First-principles data

compound & space group & functional & computed direct band gap [eV] \\
\hline
MgCd3Zn2Se6 & P3m1 & SCAN & 1.243 \\